First-principles data

crystal & symmetry & system & functional & theoretical widest gap in the density of states around E$_F$ [eV] & theoretical HOMO-LUMO energy gap ΔE$_{HL}$ [eV] \\
\hline
Pb6SSe3Te2 & P3m1 & Li substituting for Pb (site 6 of 6), 1 in 18 & PBEsol & 0.500 & 0.000 \\